First-principles data

| Formula | Symmetry | Theory | Volume per atom [A^3/atom] |
|---|---|---|---|
| LiAgMn2TiSe6 | No. 149 | PBEsol | 19.4 |